SOGGA11 gives Ba2Al3GaO8 [P3] an E_form of -2.52 eV per atom.
DFT-r2SCAN predicts that orthorhombic hafnium niobium titanium oxide (HfNb₂TiO₈) [Cmm2] has an E_form of -3.12 eV per atom.
DFT (LDA) predicts that tetragonal Nb₄Ir₄Ga₂BiSb [I4̄] (remark: doubtful: it includes the strain energy of another functional's geometry) has an E_form of -0.45 eV per atom.
DFT-r2SCAN gives tetragonal rhenium gallium silicide (ReGaSi) [P4/nmm] an E_form of -0.33 eV per atom.
SOGGA11 gives monoclinic beryllium magnesium zinc sulfide (Be₂Mg₅ZnS₈) [C2] an E_form of -1.12 eV per atom.
revTPSS predicts that monoclinic bismuth indium sulfide (BiIn₃S₆) [P2₁/m] (remark: doubtful: it includes the strain energy of another functional's geometry) has an E_form of -0.53 eV per atom.
DFT-r2SCAN predicts that orthorhombic Sr₂OSe [Cmcm] has an E_form of -2.57 eV per atom.
rev-vdW-DF2 gives orthorhombic Mg₂GeO₄ [Fddd] (remark: doubtful: it includes the strain energy of another functional's geometry) an E_form of -2.39 eV per atom.